DFT results

MACE-MPA-0 (machine-learned potential) run on NiAs-type scandium monotelluride in P6₃/mmc, under uniaxial strain of -1.6% in the [112̄0] direction finished: energy relative to the unstrained structure = 1.146 meV per atom, stress along the uniaxial loading direction (positive for tension) = -0.902 GPa
DFT-PBEsol run on barium lanthanum iron oxide (BaLa₂FeO₆) in R3̄ finished: net spin moment = 0.20 μ_B/atom
DFT-r2SCAN run on rubidium iridium sulfide (RbIrS₂) in P6₃/mmc finished: directionally averaged hole effective mass (harmonic mean) = 0.915 m0, Voigt–Reuss–Hill shear modulus = 42.94 GPa, Young's modulus (Voigt–Reuss–Hill average) = 108.6 GPa, second-order elastic constant C11 = 167.1 GPa, second-order elastic constant C12 = 61.30 GPa
PET-OMat-S (machine-learned potential) run on Ti2RuRhCo2Al2 in P-4m2 finished: bulk elastic modulus = 192 GPa
DFT-HSE06 run on C₆H₈Cl₂N₂Ni in P2/c, under 3 GPa pressure finished: calculated min. direct gap = 3.662 eV
DFT-HSE06 run on La₆C₂InSb in Fm3̄m finished: lowest optical phonon frequency at Γ (imaginary shown as negative) = 34.89 1/cm
LMBJ run on yttrium scandium aluminum nitride (Y₂ScAlN₄) in Cmmm finished: effective mass of electrons = 0.37 m0
DFT-HSE06 run on Bi₂CN₂O₂ in P3̄m1, +2.4% (101̄0) biaxial strain, out-of-plane dimension fixed finished: mean nearest-neighbour (NN) spacing = 1.841 Å, smallest first-neighbour distance of nitrogen = 1.231 Å, longest N–neighbour distance in the first coordination sphere = 1.231 Å